When the elementary step CCHCHCHCCHC* + * → CHCCHCHCHC* + C* on Ir(111) is calculated with rev-vdW-DF2 (remark: not checked against measurements), the reaction energy (each species adsorbed separately) is 0.13 eV. When adsorbed NH<sub>3</sub> on Si–Ti-terminated C54-TiSi<sub>2</sub>(131) (lattice constants ordered a < b < c) is calculated with detailed balance with unit sticking on rev-vdW-DF2 (remark: this method missed its lab check on binding energies), the log10 of the desorption rate constant in s⁻¹ (200 °C) is 0.4, the log10 of the desorption rate constant in s⁻¹ (300 °C) is 2.9 and the log10 of the desorption rate constant in s⁻¹ (400 °C) is 4.6. When a Zn atom (bonded to 4 O; 3.53 Å from the defect) at an O vacancy holding one H (charge -1; as H on metal; the missing O was bonded to 1 In, 1 Ga and 1 Zn; nearest metals Ga at 1.8 Å, Zn at 2.1 Å, In at 2.7 Å, In at 3.0 Å and Zn at 3.0 Å) in amorphous multicomponent oxide with In, Ga and Zn cations in a mole ratio of 5:1:6 is calculated with r²SCAN (remark: not checked against measurements; a learned potential made the glass; it may ionize in a larger cell; metals trap two of the electrons, and in HSE06 such forms are almost never as stable as charge +1; includes a lasting rearrangement of the glass; without the cell's charged background, about 0.2 eV higher per unit of positive charge; with the core hole its sign may differ), the initial-state Zn 1s binding-energy shift (relative to its element's mean in the defect-free film) is 0.27 eV and the initial-state Zn 1s binding-energy shift (relative to the same atom without the defect) is 0.14 eV. When the gas-phase reaction Pt(iPr-fmd)2 → Pt(iPr-fmd) + iPr-fmd (iPr-fmd: N,N'-diisopropylformamidinato) is calculated with a collision-limit estimate on ωB97M(2)//PBE0-D3(BJ) (remark: not checked against measurements), the log10 of an upper bound on the high-pressure rate constant in s⁻¹ (200 °C) is -29.7, the log10 of an upper bound on the high-pressure rate constant in s⁻¹ (300 °C) is -20.6 and the log10 of an upper bound on the high-pressure rate constant in s⁻¹ (400 °C) is -14.3. We ran B2GP-PLYP-D3(BJ)//ωB97X-D3(BJ) on the gas-phase ion-pair formation e⁻ + WCl5(SH) → WCl4(SH)⁺ (rearranged) + Cl⁻ + e⁻ (remark: not checked against measurements) and found that its thermochemical threshold energy at 0 K is 6.22 eV. We ran transition-state theory on HSE06-D3(BJ)//r²SCAN+rVV10 with a ωB97M-V cluster correction on the etch step (*O)3Si(CH3) + HCl(g) → (*O)3SiCl + CH4(g) (HCl replacing CH3) on hydroxylated (101) face of α-cristobalite (SiO<sub>2</sub>) bearing 4.9 Q³ silanols per nm² (cell area 1.63 nm²) (remark: r2SCAN+rVV10 missed its lab check on barriers) and found that its log10 of the rate of crossing the barrier in s⁻¹ (from the gas at 1 Torr, per free site, 25 °C) is -27.8, its log10 of the rate of crossing the barrier in s⁻¹ (from the gas at 1 Torr, per free site, 250 °C) is -14.6, its log10 of the rate of crossing the barrier in s⁻¹ (from the gas at 1 Torr, per free site, 600 °C) is -7.5, its log10 of the rate constant of crossing the barrier in s⁻¹ (from the adsorbed state, 25 °C) is -24.0, its log10 of the rate constant of crossing the barrier in s⁻¹ (from the adsorbed state, 250 °C) is -8.3 and its log10 of the rate constant of crossing the barrier in s⁻¹ (from the adsorbed state, 600 °C) is 0.0. When the etch step (*Ge)2(*GeCl)GeCl + HF(g) → (*Ge)2(*GeCl)GeF + HCl(g) (HF replacing Cl) on Cl/Ge(100)-(2×1) with Cl-Ge-Ge-Cl dimers (cell area 1.28 nm²) is calculated with RPBE//r²SCAN+rVV10 (remark: r2SCAN+rVV10 missed its lab check on barriers), the activation barrier (from the adsorbed state) is 1.03 eV, the transition-state energy (relative to the separated reactants) is 1.26 eV, the reverse barrier (from the adsorbed products) is 0.49 eV and the overall barrier (largest rise from any state to a later one, desorption included) is 1.26 eV. When an O atom (bonded to 4 In; to 3 In without the defect; 2.53 Å from the defect) at an O vacancy holding one H (charge +1; as H on metal; the missing O was bonded to 4 In; nearest metals In at 2.2 Å, In at 2.3 Å, In at 2.5 Å, In at 2.7 Å and Zn at 2.9 Å) in amorphous In-Zn oxide (In:Zn = 5:1) is calculated with HSE06 on r²SCAN geometries (remark: such values missed their lab check; a learned potential made the glass), the quadrupole coupling C_Q of ¹⁷O is 3.23 MHz. We ran transition-state theory on rev-vdW-DF2//r²SCAN+rVV10 on the reaction Ru(acac)2(CO)2 → Ru(acac)2(CO)* + CO* (Ru(acac)2(CO)2 = bis(acetylacetonato)dicarbonylruthenium) on bare Ru(0001) (1.57 nm² cell, gas at 10 Pa) (remark: this method missed its lab check on sticking probabilities; the adsorbed molecule has a nearly broken bond) and found that its log10 of the rate constant of the reaction from the adsorbed state in s⁻¹ (250 °C) is 8.7. When Ta2N [P-3m1] is calculated with HSE (remark: not checked against measurements), the ballistic conductance per area (across the (0001) plane) is 0.906 ×10¹⁵ S/m², the ballistic conductance per area (across the (10-10) plane) is 0.676 ×10¹⁵ S/m², the ballistic conductance per area (across the (11-20) plane) is 0.680 ×10¹⁵ S/m², the ballistic conductance per area (across the (10-11) plane) is 0.732 ×10¹⁵ S/m² and the ballistic conductance per area (mean over all planes) is 0.750 ×10¹⁵ S/m². When the H<sub>i</sub>–H<sub>i</sub> complex in HfZrO<sub>4</sub> [Pc] (ordered alloy, lowest-energy configuration for each charge state) is calculated with HSE (remark: not checked against measurements), the transition level above the valence band top at a hydrostatic volume change of -1.5% (0/-2) is 3.992 eV, the transition level above the valence band top at a hydrostatic volume change of +1.5% (0/-2) is 3.983 eV, the transition level above the valence band top at -2% biaxial strain in the (001) plane (0/-2) is 3.860 eV, the transition level above the valence band top at +2% biaxial strain in the (001) plane (0/-2) is 4.073 eV, the transition level above the valence band top at -1% strain under uniaxial stress along [100] (0/-2) is 3.929 eV and the transition level above the valence band top at +1% strain under uniaxial stress along [100] (0/-2) is 4.040 eV. We ran r²SCAN on an ordered alloy with Mg on 1 of 8 Ga sites in GaAs [F-43m] (neutral Ga7MgAs8 cell of symmetry F-43m, in tension along [111], other stresses relaxed) and found that its transverse strain (perpendicular to the load and to [1-10], at 14.4% tensile strain) is -2.3 %, its transverse strain (perpendicular to the load and to [1-10], at 15% tensile strain) is -2.3 %, its transverse strain (perpendicular to the load and to [1-10], at 15.6% tensile strain) is -2.4 %, its transverse strain (perpendicular to the load and to [1-10], at 16.2% tensile strain) is -2.4 % and its transverse strain (perpendicular to the load and to [1-10], at 17.5% tensile strain) is -2.4 %. We ran HSE06 + Boltzmann transport with a constant relaxation time on LaI<sub>2</sub> [I4/mmm] (crystal structure from r2SCAN) (remark: the same calculation in r2SCAN missed its lab check on Hall coefficients for a constant mean free path; without dispersion, so weakly bound layers or chains may lie too far apart; the mean Hall coefficient's sign depends on the scattering that is assumed; so anisotropic that a polycrystal's value can lie far from the mean; numerically unsure, as it hardly conducts in one direction) and found that its ordinary weak-field Hall coefficient at 295 K (negative if electron-like) (field along a) is -4.58 ×10⁻¹⁰ m³/C, its ordinary weak-field Hall coefficient at 295 K (negative if electron-like) (field along c) is 7.79 ×10⁻¹⁰ m³/C and its ordinary weak-field Hall coefficient at 295 K (negative if electron-like) (averaged over directions) is -0.455 ×10⁻¹⁰ m³/C. We ran harmonic transition-state theory on RPBE//rev-vdW-DF2 on the reaction Al(CH3CH(CH2)CH3)F2* → Al(CH3CH(CH2)CH3)F* + F* on Al-terminated γ-TiAl(110) and found that its log10 of the forward rate constant in s⁻¹ (200 °C) is 7.2, its log10 of the forward rate constant in s⁻¹ (300 °C) is 8.2, its log10 of the forward rate constant in s⁻¹ (400 °C) is 9.0, its log10 of the backward rate constant in s⁻¹ (300 °C, per site at unit coverages) is 11.4 and its log10 of the reaction probability per collision from the gas (300 °C) is -0.4. We ran GGA-PBEsol on polar orthorhombic (Pca21) Hf<sub>0.5</sub>Zr<sub>0.5</sub>O<sub>2</sub> with Ba on 3.12% of the cation sites and compensating vacancies on 1.56% of the O sites (zero stress, one Zr<sub>16</sub>Hf<sub>15</sub>BaO<sub>63</sub> SQS supercell, coherent switching, oxygen moving across the cation planes, Pbcm pathway) (remark: the same calculation in r2SCAN+rVV10 missed its lab check; real films switch at far lower fields) and found that its intrinsic coercive field from the path's steepest slope (forward) is 16.6 MV/cm and its intrinsic coercive field from the path's steepest slope (backward) is 17.6 MV/cm. When the gas-phase ion-pair formation e⁻ + GaCl2(dmp) → GaCl(dmp)⁺ + Cl⁻ + e⁻ (dmp: 3-dimethylaminopropyl) is calculated with ωB97M-V//ωB97X-D3(BJ) (remark: not checked against measurements), the thermochemical threshold energy at 0 K is 6.64 eV.